Calculated properties

Ga₄GeSb₂Te [I-42m] was studied in r²SCAN+rVV10, where its distance to the next valence band equals 0.00 eV.
Within r²SCAN+rVV10, RbLiGe2Cl6 [C2/c] is found to have a mean Bader basin volume (Rb) of 28.6 Å³, a mean Bader basin volume (Li) of 3.9 Å³, a mean Bader basin volume (Ge) of 20.8 Å³ and a mean Bader basin volume (Cl) of 31.9 Å³.